DFT results

(10-10) face of α-quartz SiO2 carrying 7.6 vicinal silanol groups per nm², etch step (*O)SiF3 + HF(g) + HF(g) → *OH + HF(g) + SiF4(g) (HF breaking the last Si-O back bond, with a second HF as the proton's relay; once the site has reacted with 2 HF), simulation cell of 1.31 nm²
functional: r2SCAN+rVV10
remark: not checked against measurements
total adsorption energy of the two co-adsorbed reactants (negative for exothermic adsorption): -1.24 eV
reaction energy from separated reactants to separated products: -0.22 eV
energy change on forming the adsorbed products from the separated reactants: -0.86 eV
E_des (both gaseous products together): 0.64 eV

a-Si2N2O with coverages of 1.7 nm⁻² for NH2, 3.4 nm⁻² for OH and 3.4 nm⁻² for NH, etch step (*O)Si(OH)3 + H2O(g) + H2O(g) → *OH + H2O(g) + Si(OH)4(g) (H2O breaking the last Si-O back bond, with a second H2O as the proton's relay; once the site has reacted with 2 H2O), Si center with Si-O distances of 1.62, 1.63, 1.63 and 1.68 Å before reaction, 1.68 Å bond cleaved, 1.18 nm² simulation cell
functional: RPBE//r2SCAN+rVV10
remark: not checked against measurements; one patch of a glass that a learned potential made; one site of one small amorphous model; the surface is metastable, as it has a lower form
total adsorption energy of the two co-adsorbed reactants (negative for exothermic adsorption): -0.69 eV

β-Si3N4(0001) with a mixed termination of 6.0 OH nm⁻² and 6.0 NH nm⁻², etch step (*N)Si(OH)3 + H2O(g) + H2O(g) → *NH + H2O(g) + Si(OH)4(g) (H2O breaking the last Si-N back bond, with a second H2O as the proton's relay; once the site has reacted with 2 H2O), simulation cell of 1.50 nm²
functional: HSE06-D3(BJ)//r2SCAN+rVV10 with a ωB97M-V cluster correction
remark: not checked against measurements; the reference surface relaxed to a lower form; the surface is metastable, as it has a lower form
total adsorption energy of the two co-adsorbed reactants (negative for exothermic adsorption): -1.10 eV
reaction energy from separated reactants to separated products: 0.00 eV
energy change on forming the adsorbed products from the separated reactants: -1.47 eV
E_des (both gaseous products together): 1.47 eV

Si(110), with one H on each top Si atom, etch step (*Si)(*SiH)Si(OH)2 + H2O(g) + NH3(g) → (*SiH)Si(OH)3 + *SiH + NH3(g) (H2O breaking the Si-Si back bond, with NH3 as the proton's relay; once the site has reacted with 1 H2O), 1.25 nm² cell
functional: HSE06-D3(BJ)//r2SCAN+rVV10
remark: not checked against measurements
total adsorption energy of the two co-adsorbed reactants (negative for exothermic adsorption): -1.00 eV
reaction energy from separated reactants to separated products: -1.37 eV
reaction energy from separated reactants to separated products at the most favorable site found: -1.42 eV
energy change on forming the adsorbed products from the separated reactants: -1.47 eV
E_des of the gaseous product: 0.10 eV